Simulation summary

formula & system & theory & remark & result \\
\hline
rupture of the B–O bond of B(OH)$_{2}$-OSi(OH)$_{3}$ (a molecular model of borosilicate glass) by the HF$_{2}$⁻ anion in water & with 1 more explicit water and 1 M etchant, adduct-forming associative path & DLPNO-CCSD(T)/CBS//B3LYP-D4 plus ωB97M-V/SMD solvation & this method missed its lab check; with so few waters the separated reactants lie too high, so the etchant seems too reactive & Gibbs energy of the reactant complex relative to the separated reactants (25 °C) 3.5 kJ/mol; Gibbs energy of the first transition state relative to the separated reactants (B-F forms and H transfer, 25 °C) 36.9 kJ/mol; Gibbs energy of the intermediate relative to the separated reactants (adduct, 25 °C) -0.4 kJ/mol; Gibbs energy of the second transition state relative to the separated reactants (B-O breaks and H transfer, 25 °C) 49.9 kJ/mol; Gibbs energy of the product complex relative to the separated reactants (25 °C) -23.7 kJ/mol \\
the aqueous cleavage of the Si-C bond of Si(OH)3-CH3 (a cluster model of a low-k organosilicate) by water & 6 further explicit waters, in pure water, dissociative path & ωB97M-V/SMD//B3LYP-D4 & this method missed its lab check & Gibbs energy of the reactant complex relative to the separated reactants (25 °C) 9.7 kJ/mol; Gibbs energy of the first transition state relative to the separated reactants (Si-C breaks and 3 H transfers, 25 °C) 197.7 kJ/mol; Gibbs energy of the intermediate relative to the separated reactants (with the bond broken and nothing in its place, 25 °C) 117.9 kJ/mol; Gibbs energy of the product complex relative to the separated reactants (25 °C) -76.6 kJ/mol \\
2HF-mediated cleavage of the Si–N bond in the SiO_xN_y cluster Si(OSiH$_{3}$)(NH$_{2}$)$_{2}$–NHSiH$_{3}$ in aqueous solution & 3 additional explicit water molecules, 1 M preassociated etchant, associative pathway & ωB97M-V/C-PCM//B3LYP-D4 & this method missed its lab check & Gibbs energy of the reactant complex relative to the separated reactants (25 °C) 4.3 kJ/mol; Gibbs energy of the first transition state relative to the separated reactants (Si-F forms, 25 °C) 12.1 kJ/mol; Gibbs energy of the first intermediate relative to the separated reactants (adduct, 25 °C) -37.2 kJ/mol; Gibbs energy of the second transition state relative to the separated reactants (2 H transfers, 25 °C) -30.5 kJ/mol; Gibbs energy of the second intermediate relative to the separated reactants (adduct, 25 °C) -57.3 kJ/mol; Gibbs energy of the third transition state relative to the separated reactants (Si-O forms, 25 °C) -30.7 kJ/mol \\
the aqueous oxidation of the Si-Si bond of SiH(OSiH3)2-SiH3 (a cluster model of silicon's native oxide) by H2SO5 & 3 further explicit waters, etchant at 1 mol/L, its parts already together, one-step oxidation & PBE0-D3(BJ)/SMD//B3LYP-D4 & this method missed its lab check & Gibbs energy of the reactant complex relative to the separated reactants (25 °C) 25.3 kJ/mol; Gibbs energy of the transition state relative to the separated reactants (2 Si-O bonds form, Si-Si breaks, O-O breaks and 2 H transfers, 25 °C) 94.4 kJ/mol; Gibbs energy of the product complex relative to the separated reactants (25 °C) -502.3 kJ/mol \\
TaO(OH)$_{2}$–OTaO(OH)$_{2}$ + H2O (aqueous Ta–O cleavage, Ta$_{2}$O$_{5}$ cluster model) & no additional explicit H2O molecules, 1 mol/L etchant, hydrolytic route & ωB97M-V/C-PCM//B3LYP-D4 & this method missed its lab check; includes the metal's uptake of water; the metal may hold too few waters; forms with a further bridge, which can be much lower, were left out & Gibbs energy of the reactant complex relative to the separated reactants (25 °C) -22.7 kJ/mol; Gibbs energy of the transition state relative to the separated reactants (Ta-O breaks, 25 °C) 32.1 kJ/mol; Gibbs energy of the product complex relative to the separated reactants (25 °C) 11.8 kJ/mol \\
the aqueous cleavage of the Si-O bond of Si(OH)2-O in the ring Si(OH)2O(SiH2O)4 (a cluster model of SiO2) by HF with HCl & 3 further explicit waters, etchant at 1 mol/L, its parts already together, associative path & ωB97M-V/C-PCM//B3LYP-D4 & this method missed its lab check & Gibbs energy of the reactant complex relative to the separated reactants (25 °C) 16.7 kJ/mol; Gibbs energy of the first transition state relative to the separated reactants (Si-F forms and H transfer, 25 °C) 65.7 kJ/mol; Gibbs energy of the first intermediate relative to the separated reactants (adduct, 25 °C) 46.3 kJ/mol; Gibbs energy of the second intermediate relative to the separated reactants (adduct, 25 °C) 32.4 kJ/mol; Gibbs energy of the third transition state relative to the separated reactants (Si-O breaks, 25 °C) 36.2 kJ/mol; Gibbs energy of the product complex relative to the separated reactants (25 °C) 0.3 kJ/mol \\
H$_{3}$PO$_{4}$-assisted attack of water on SiF$_{3}$-OHf(OH)$_{3}$ (a cluster representing hafnium silicate) that breaks the Si–O bond in aqueous solution & 3 additional explicit water molecules, 1 M etchant, associative mechanism & ωB97M-V/SMD//B3LYP-D4 & this method missed its lab check; includes the metal's uptake of water; the metal may hold too few waters; forms with a further bridge, which can be much lower, were left out & Gibbs energy of the reactant complex relative to the separated reactants (25 °C) -51.5 kJ/mol; Gibbs energy of the first transition state relative to the separated reactants (Si-O forms and 2 H transfers, 25 °C) -37.5 kJ/mol; Gibbs energy of the first intermediate relative to the separated reactants (adduct, 25 °C) -59.8 kJ/mol; Gibbs energy of the second intermediate relative to the separated reactants (adduct, 25 °C) -37.5 kJ/mol; Gibbs energy of the third transition state relative to the separated reactants (Si-O forms, 25 °C) -24.0 kJ/mol; Gibbs energy of the third intermediate relative to the separated reactants (adduct, 25 °C) -44.6 kJ/mol \\
aqueous cleavage of the Si-O bond of Si(OH)2F-OH by HO2⁻ (keeping its O-O bond) & 3 additional explicit water molecules, 1 M etchant, associative mechanism & LC-ωPBE-D3(BJ)/SMD//B3LYP-D4 & this method missed its lab check & Gibbs energy of the reactant complex relative to the separated reactants (25 °C) -16.5 kJ/mol; Gibbs energy of the first transition state relative to the separated reactants (Si-O forms, 25 °C) 15.6 kJ/mol; Gibbs energy of the intermediate relative to the separated reactants (adduct, 25 °C) -16.9 kJ/mol; Gibbs energy of the second transition state relative to the separated reactants (Si-O breaks and H transfer, 25 °C) 40.7 kJ/mol; Gibbs energy of the product complex relative to the separated reactants (25 °C) 0.1 kJ/mol \\
F⁻ attack on a Sn(OH)-OSnOH cluster representing SnO with Sn–O bond rupture in aqueous medium & 3 additional explicit water molecules, 1 M etchant, pathway in which the metal first binds the incoming group & ωB97M-V/C-PCM//B3LYP-D4 & this method missed its lab check; includes the metal's uptake of water; the metal may hold too few waters; forms with a further bridge, which can be much lower, were left out & Gibbs energy of the reactant complex relative to the separated reactants (25 °C) -76.4 kJ/mol; Gibbs energy of the first transition state relative to the separated reactants (Sn-F forms, 25 °C) -58.8 kJ/mol; Gibbs energy of the intermediate relative to the separated reactants (with the bond whole and a new group other than water on the metal, 25 °C) -102.7 kJ/mol; Gibbs energy of the second transition state relative to the separated reactants (Sn-O breaks, 25 °C) -81.2 kJ/mol; Gibbs energy of the product complex relative to the separated reactants (25 °C) -80.9 kJ/mol \\
aqueous cleavage of the Si-O bond of Si-OH at a corner of the cube Si8O12, whose other corners bear H (a cluster model of SiO2) by HF & 3 additional explicit water molecules, 1 M etchant, associative mechanism & LC-ωPBE-D3(BJ)/SMD//B3LYP-D4 & this method missed its lab check & Gibbs energy of the reactant complex relative to the separated reactants (25 °C) 22.6 kJ/mol; Gibbs energy of the first transition state relative to the separated reactants (Si-F forms and 2 H transfers, 25 °C) 59.6 kJ/mol; Gibbs energy of the first intermediate relative to the separated reactants (adduct, 25 °C) 55.8 kJ/mol; Gibbs energy of the second transition state relative to the separated reactants (2 H transfers, 25 °C) 62.9 kJ/mol; Gibbs energy of the second intermediate relative to the separated reactants (adduct, 25 °C) 49.5 kJ/mol \\
the aqueous oxidation of the Ge-Si bond of Ge(OH)3-SiH3 (a cluster model of SiGe) by H2O2 with HCl & 3 further explicit waters, etchant at 1 mol/L, its parts already together, multistep oxidation & PBE0-D3(BJ)/SMD//B3LYP-D4 & this method missed its lab check & Gibbs energy of the reactant complex relative to the separated reactants (25 °C) 5.2 kJ/mol; Gibbs energy of the first intermediate relative to the separated reactants (with the bond broken and nothing in its place, 25 °C) -15.7 kJ/mol; Gibbs energy of the second transition state relative to the separated reactants (Si-O forms and 2 H transfers, 25 °C) 24.8 kJ/mol; Gibbs energy of the second intermediate relative to the separated reactants (with the bond broken and nothing in its place, 25 °C) 8.3 kJ/mol; Gibbs energy of the third intermediate relative to the separated reactants (with the bond broken and nothing in its place, 25 °C) -18.0 kJ/mol; Gibbs energy of the fourth transition state relative to the separated reactants (Ge-O forms, O-O breaks and 2 H transfers, 25 °C) 36.4 kJ/mol \\
oxidation of Si(SiH$_{3}$)$_{2}$F-SiH$_{3}$ (a cluster analogue of silicon) at its Si-Si linkage by H$_{2}$O$_{2}$ plus NH$_{3}$ in aqueous media & multi-step oxidation pathway, 3 extra explicit waters, 1 mol L⁻¹ pre-associated etchant & ωB97M-V/SMD//B3LYP-D4 & this method missed its lab check & Gibbs energy of the reactant complex relative to the separated reactants (25 °C) 22.6 kJ/mol; Gibbs energy of the intermediate relative to the separated reactants (adduct, 25 °C) 1.9 kJ/mol; Gibbs energy of the second transition state relative to the separated reactants (Si-O forms, Si-Si breaks, O-O breaks and H transfer, 25 °C) 33.3 kJ/mol; Gibbs energy of the product complex relative to the separated reactants (25 °C) -499.5 kJ/mol \\
the aqueous cleavage of the Si-O bond of SiF3-OSiF3 (a cluster model of SiO2) by H3PO4 & 3 further explicit waters, etchant at 1 mol/L, associative path & r²SCAN-D4/SMD//B3LYP-D4 & this method missed its lab check & Gibbs energy of the reactant complex relative to the separated reactants (25 °C) 10.6 kJ/mol; Gibbs energy of the first transition state relative to the separated reactants (Si-O forms and H transfer, 25 °C) 12.1 kJ/mol; Gibbs energy of the first intermediate relative to the separated reactants (adduct, 25 °C) -7.2 kJ/mol; Gibbs energy of the second transition state relative to the separated reactants (Si-O forms, 25 °C) 13.3 kJ/mol; Gibbs energy of the second intermediate relative to the separated reactants (adduct, 25 °C) -8.5 kJ/mol; Gibbs energy of the third transition state relative to the separated reactants (Si-O breaks and 2 H transfers, 25 °C) 26.0 kJ/mol \\
OH⁻ attack on a SiF$_{3}$-OSiH$_{3}$ cluster representing SiO$_{2}$ with Si–O bond rupture in aqueous medium & 2 additional explicit water molecules, 1 M etchant, associative mechanism & r²SCAN-D4/SMD//B3LYP-D4 & this method missed its lab check & Gibbs energy of the reactant complex relative to the separated reactants (25 °C) 27.0 kJ/mol; Gibbs energy of the first intermediate relative to the separated reactants (adduct, 25 °C) -85.4 kJ/mol; Gibbs energy of the second transition state relative to the separated reactants (Si-O forms, 25 °C) -55.7 kJ/mol; Gibbs energy of the second intermediate relative to the separated reactants (adduct, 25 °C) -56.4 kJ/mol; Gibbs energy of the third transition state relative to the separated reactants (Si-O breaks and 2 H transfers, 25 °C) -25.6 kJ/mol; Gibbs energy of the product complex relative to the separated reactants (25 °C) -83.2 kJ/mol \\
reaction of HBr with Al(OH)$_{2}$(H$_{2}$O)–NH$_{2}$ (model compound for AlN) that cleaves the Al–N linkage in aqueous solution & 3 more waters included explicitly, 1 mol dm⁻³ etchant with its components already associated, metal first takes up the new ligand & r²SCAN-D4/SMD//B3LYP-D4 & this method missed its lab check; includes the metal's uptake of water; the metal may hold too few waters & Gibbs energy of the reactant complex relative to the separated reactants (25 °C) -23.9 kJ/mol; Gibbs energy of the first transition state relative to the separated reactants (Al-Br forms and H transfer, 25 °C) -5.2 kJ/mol; Gibbs energy of the intermediate relative to the separated reactants (with the bond whole and a new group other than water on the metal, 25 °C) -3.7 kJ/mol; Gibbs energy of the second transition state relative to the separated reactants (Al-N breaks, 25 °C) 37.1 kJ/mol; Gibbs energy of the product complex relative to the separated reactants (25 °C) -16.2 kJ/mol \\
aqueous cleavage of the Si-O bond of SiF-O at a corner of the cube Si8O12, whose other corners bear H (a cluster model of SiO2) by water (helped by H3PO4) & 3 additional explicit water molecules, 1 M etchant, associative mechanism & ωB97M-V/C-PCM//B3LYP-D4 & this method missed its lab check & Gibbs energy of the reactant complex relative to the separated reactants (25 °C) 30.2 kJ/mol; Gibbs energy of the first transition state relative to the separated reactants (Si-O forms and H transfer, 25 °C) 84.4 kJ/mol; Gibbs energy of the intermediate relative to the separated reactants (adduct, 25 °C) 76.3 kJ/mol; Gibbs energy of the second transition state relative to the separated reactants (Si-O breaks and 2 H transfers, 25 °C) 86.3 kJ/mol; Gibbs energy of the product complex relative to the separated reactants (25 °C) 28.4 kJ/mol \\
acid hydrolysis of the Si–O bond in Si(OH)$_{3}$-OAl(OH)$_{2}$(H$_{2}$O) (aluminum silicate cluster model) with H$_{3}$O⁺ in aqueous solution & 3 additional explicit water molecules, 1 M etchant, associative mechanism & ωB97M-V/SMD//B3LYP-D4 & this method missed its lab check; includes the metal's uptake of water; the metal may hold too few waters; forms with a further bridge, which can be much lower, were left out & Gibbs energy of the reactant complex relative to the separated reactants (25 °C) -28.0 kJ/mol; Gibbs energy of the first intermediate relative to the separated reactants (adduct, 25 °C) 33.0 kJ/mol; Gibbs energy of the second transition state relative to the separated reactants (H transfer, 25 °C) 41.6 kJ/mol; Gibbs energy of the second intermediate relative to the separated reactants (adduct, 25 °C) 15.9 kJ/mol; Gibbs energy of the third transition state relative to the separated reactants (Si-O breaks, 25 °C) 33.4 kJ/mol \\
Si–N bond cleavage in Si(NH$_{2}$)$_{2}$(OH)-N(SiH$_{3}$)$_{2}$ (a silicon nitride cluster model) by OH⁻ with N(CH$_{3}$)$_{4}$⁺ in aqueous solution & 3 additional explicit water molecules, 1 M preassociated etchant, associative pathway & ωB97M-V/SMD//B3LYP-D4 & this method missed its lab check & Gibbs energy of the reactant complex relative to the separated reactants (25 °C) -7.9 kJ/mol; Gibbs energy of the first transition state relative to the separated reactants (Si-O forms and H transfer, 25 °C) 48.6 kJ/mol; Gibbs energy of the intermediate relative to the separated reactants (adduct, 25 °C) 19.2 kJ/mol; Gibbs energy of the second transition state relative to the separated reactants (Si-N breaks and H transfer, 25 °C) 49.3 kJ/mol; Gibbs energy of the product complex relative to the separated reactants (25 °C) -28.9 kJ/mol \\
the aqueous oxidation of the Ge-Ge bond of GeH3-GeH3 (a cluster model of germanium) by H2O2 with F⁻ & 3 further explicit waters, etchant at 1 mol/L, its parts already together, one-step oxidation & r²SCAN-D4/SMD//B3LYP-D4 & this method missed its lab check & Gibbs energy of the reactant complex relative to the separated reactants (25 °C) 22.7 kJ/mol; Gibbs energy of the transition state relative to the separated reactants (2 Ge-O bonds form, Ge-Ge breaks, O-O breaks and H transfer, 25 °C) 125.7 kJ/mol; Gibbs energy of the product complex relative to the separated reactants (25 °C) -318.4 kJ/mol \\
wet-etch step in which HF in water breaks the Si-C bond of the SiC or SiCO model cluster SiF$_{3}$-C(SiH$_{3}$)$_{3}$ & 3 additional explicit water molecules, 1 M etchant, associative mechanism & LC-ωPBE-D3(BJ)/SMD//B3LYP-D4 & this method missed its lab check & Gibbs energy of the reactant complex relative to the separated reactants (25 °C) 28.6 kJ/mol; Gibbs energy of the first transition state relative to the separated reactants (Si-F forms and H transfer, 25 °C) 37.5 kJ/mol; Gibbs energy of the intermediate relative to the separated reactants (adduct, 25 °C) 10.9 kJ/mol; Gibbs energy of the second transition state relative to the separated reactants (Si-C breaks and H transfer, 25 °C) 142.9 kJ/mol; Gibbs energy of the product complex relative to the separated reactants (25 °C) -57.7 kJ/mol \\
the aqueous cleavage of the Si-C bond of Si(OH)F2-CH2SiH3 (a cluster model of SiC or SiCO) by H3PO4 & 3 further explicit waters, etchant at 1 mol/L, associative path & PBE0-D3(BJ)/SMD//B3LYP-D4 & this method missed its lab check & Gibbs energy of the reactant complex relative to the separated reactants (25 °C) 11.3 kJ/mol; Gibbs energy of the first transition state relative to the separated reactants (Si-O forms, 25 °C) 38.7 kJ/mol; Gibbs energy of the intermediate relative to the separated reactants (adduct, 25 °C) 32.6 kJ/mol; Gibbs energy of the second transition state relative to the separated reactants (Si-C breaks and 2 H transfers, 25 °C) 156.8 kJ/mol; Gibbs energy of the product complex relative to the separated reactants (25 °C) -50.3 kJ/mol \\
acid hydrolysis of the Si–O bond in SiF$_{3}$-OAl(OH)$_{2}$(H$_{2}$O) (aluminum silicate cluster model) with H$_{3}$O⁺ in aqueous solution & 3 additional explicit water molecules, 1 M etchant, associative mechanism & r²SCAN-D4/SMD//B3LYP-D4 & this method missed its lab check; includes the metal's uptake of water; the metal may hold too few waters; forms with a further bridge, which can be much lower, were left out & Gibbs energy of the reactant complex relative to the separated reactants (25 °C) -26.9 kJ/mol; Gibbs energy of the first transition state relative to the separated reactants (Si-O forms and H transfer, 25 °C) -12.2 kJ/mol; Gibbs energy of the first intermediate relative to the separated reactants (adduct, 25 °C) -23.2 kJ/mol; Gibbs energy of the second transition state relative to the separated reactants (2 H transfers, 25 °C) -2.4 kJ/mol; Gibbs energy of the second intermediate relative to the separated reactants (adduct, 25 °C) -10.9 kJ/mol; Gibbs energy of the third transition state relative to the separated reactants (Si-O breaks and H transfer, 25 °C) 9.6 kJ/mol \\
OH⁻ attack on an YCl$_{2}$(H$_{2}$O)-OY(OH)$_{2}$(H$_{2}$O) cluster representing Y$_{2}$O$_{3}$ with Y–O bond rupture in aqueous medium & reactants plus 3 explicit H2O, etchant conc. 1 M, hydrolysis route & LC-ωPBE-D3(BJ)/SMD//B3LYP-D4 & this method missed its lab check; includes the metal's uptake of water; the metal may hold too few waters; forms with a further bridge, which can be much lower, were left out & Gibbs energy of the reactant complex relative to the separated reactants (25 °C) -106.3 kJ/mol; Gibbs energy of the transition state relative to the separated reactants (Y-O breaks, 25 °C) -55.7 kJ/mol; Gibbs energy of the product complex relative to the separated reactants (25 °C) -81.6 kJ/mol \\
Si-H cleavage reaction between the F⁻ anion and silicon in aqueous media (cluster model: Si(SiH$_{3}$)$_{3}$-H) & 6 additional explicit water molecules, 1 M etchant, associative mechanism & ωB97M-V/C-PCM//B3LYP-D4 & this method missed its lab check & Gibbs energy of the reactant complex relative to the separated reactants (25 °C) 30.1 kJ/mol; Gibbs energy of the first transition state relative to the separated reactants (Si-F forms, 25 °C) 58.4 kJ/mol; Gibbs energy of the intermediate relative to the separated reactants (adduct, 25 °C) 55.6 kJ/mol; Gibbs energy of the second transition state relative to the separated reactants (Si-H breaks and H transfer, 25 °C) 118.7 kJ/mol; Gibbs energy of the product complex relative to the separated reactants (25 °C) -4.0 kJ/mol \\
acidic W–O hydrolysis (cluster: WO$_{2}$(OH)-OWO$_{2}$OH, model for: WO$_{3}$, etchant: aq. H$_{3}$O⁺) & reactants plus 4 explicit H2O, etchant conc. 1 M, hydrolysis route & PBE0-D3(BJ)/SMD//B3LYP-D4 & this method missed its lab check; includes the metal's uptake of water; the metal may hold too few waters; forms with a further bridge, which can be much lower, were left out & Gibbs energy of the reactant complex relative to the separated reactants (25 °C) -11.6 kJ/mol; Gibbs energy of the product complex relative to the separated reactants (25 °C) 15.0 kJ/mol \\
SiH$_{3}$-SnH$_{3}$ + CH3C(O)OOH reaction in water (Si-Sn bond oxidation, cluster model of SiGeSn) & multistep oxidation in 1 M etchant with 3 extra explicit solvent waters & ωB97M-V/C-PCM//B3LYP-D4 & this method missed its lab check & Gibbs energy of the reactant complex relative to the separated reactants (25 °C) 34.5 kJ/mol; Gibbs energy of the intermediate relative to the separated reactants (adduct, 25 °C) 91.0 kJ/mol; Gibbs energy of the second transition state relative to the separated reactants (Sn-O forms, Si-Sn breaks, O-O breaks and H transfer, 25 °C) 110.4 kJ/mol; Gibbs energy of the product complex relative to the separated reactants (25 °C) -392.7 kJ/mol \\
cleavage of the Sn-O bond of a Sn(CH$_{3}$)(OH)$_{2}$-OSn(OH)$_{2}$CH$_{3}$ model cluster (tin-oxo resist) by the anion HF$_{2}$⁻ in water & 3 additional explicit water molecules, 1 M etchant, pathway in which the metal first binds the incoming group & LC-ωPBE-D3(BJ)/SMD//B3LYP-D4 & this method missed its lab check; includes the metal's uptake of water; the metal may hold too few waters; forms with a further bridge, which can be much lower, were left out & Gibbs energy of the reactant complex relative to the separated reactants (25 °C) 2.0 kJ/mol; Gibbs energy of the first intermediate relative to the separated reactants (with the bond whole and a new group other than water on the metal, 25 °C) -38.5 kJ/mol; Gibbs energy of the second transition state relative to the separated reactants (Sn-F forms, 25 °C) -14.9 kJ/mol; Gibbs energy of the second intermediate relative to the separated reactants (with the bond whole and a new group other than water on the metal, 25 °C) -56.4 kJ/mol; Gibbs energy of the third transition state relative to the separated reactants (Sn-O breaks, 25 °C) -28.7 kJ/mol; Gibbs energy of the product complex relative to the separated reactants (25 °C) -40.9 kJ/mol \\
attack of OH⁻(aq) that breaks the Ge–O bond of GeF$_{3}$-OSi(OH)$_{3}$ (a cluster representing germanium silicate) & 3 additional explicit water molecules, 1 M etchant, associative mechanism & PBE0-D3(BJ)/SMD//B3LYP-D4 & this method missed its lab check & Gibbs energy of the reactant complex relative to the separated reactants (25 °C) -30.0 kJ/mol; Gibbs energy of the first intermediate relative to the separated reactants (adduct, 25 °C) -62.9 kJ/mol; Gibbs energy of the second intermediate relative to the separated reactants (adduct, 25 °C) -130.4 kJ/mol; Gibbs energy of the third transition state relative to the separated reactants (Ge-O forms, 25 °C) -104.1 kJ/mol; Gibbs energy of the third intermediate relative to the separated reactants (adduct, 25 °C) -117.7 kJ/mol; Gibbs energy of the fourth intermediate relative to the separated reactants (adduct, 25 °C) -89.8 kJ/mol \\
the aqueous cleavage of the Sc-O bond of Sc(OH)2(H2O)-OSc(OH)2(H2O) (a cluster model of Sc2O3) by H3PO4 & 3 further explicit waters, etchant at 1 mol/L, a path on which the metal first binds the new group & PBE0-D3(BJ)/SMD//B3LYP-D4 & this method missed its lab check; a structure keeps a stray imaginary mode; includes the metal's uptake of water; the metal may hold too few waters; forms with a further bridge, which can be much lower, were left out & Gibbs energy of the reactant complex relative to the separated reactants (25 °C) -106.6 kJ/mol \\
aqueous cleavage of the B-O bond of [BF3-OSiH3]⁻ (a cluster model of borosilicate glass) by water (helped by H3PO4) & with 3 extra water molecules treated explicitly, 1 mol L⁻¹ etchant, direct pathway involving no adduct & ωB97M-V/C-PCM//B3LYP-D4 & this method missed its lab check & Gibbs energy of the reactant complex relative to the separated reactants (25 °C) 8.0 kJ/mol; Gibbs energy of the transition state relative to the separated reactants (B-O forms, B-O breaks and H transfer, 25 °C) 125.9 kJ/mol; Gibbs energy of the product complex relative to the separated reactants (25 °C) 21.1 kJ/mol \\
aqueous-phase reaction of HF$_{2}$⁻ and NH$_{4}$⁺ with the silicon cluster model SiH$_{2}$F-SiH$_{3}$ that breaks the Si–Si bond & 3 additional explicit water molecules, 1 M preassociated etchant, associative pathway & ωB97M-V/C-PCM//B3LYP-D4 & this method missed its lab check & Gibbs energy of the reactant complex relative to the separated reactants (25 °C) 21.4 kJ/mol; Gibbs energy of the first transition state relative to the separated reactants (Si-F forms and 2 H transfers, 25 °C) 38.3 kJ/mol; Gibbs energy of the first intermediate relative to the separated reactants (adduct, 25 °C) 16.5 kJ/mol; Gibbs energy of the second transition state relative to the separated reactants (Si-Si breaks, 25 °C) 76.3 kJ/mol; Gibbs energy of the second intermediate relative to the separated reactants (with the bond broken and a new group on the center, 25 °C) 68.8 kJ/mol; Gibbs energy of the third transition state relative to the separated reactants (Si-O forms and 3 H transfers, 25 °C) 66.9 kJ/mol \\
cleavage of the Sc-O bond in Sc(OH)$_{2}$(H$_{2}$O)-OSi(OH)$_{3}$ (a model cluster for Sc silicate) by aqueous HF & 3 additional explicit water molecules, 1 M etchant, pathway in which the metal first binds the incoming group & r²SCAN-D4/SMD//B3LYP-D4 & this method missed its lab check; includes the metal's uptake of water; the metal may hold too few waters; forms with a further bridge, which can be much lower, were left out & Gibbs energy of the reactant complex relative to the separated reactants (25 °C) -69.2 kJ/mol; Gibbs energy of the first transition state relative to the separated reactants (Sc-F forms, 25 °C) -44.5 kJ/mol; Gibbs energy of the intermediate relative to the separated reactants (with the bond whole and a new group other than water on the metal, 25 °C) -93.1 kJ/mol; Gibbs energy of the second transition state relative to the separated reactants (Sc-O breaks, 25 °C) -45.7 kJ/mol; Gibbs energy of the product complex relative to the separated reactants (25 °C) -81.2 kJ/mol \\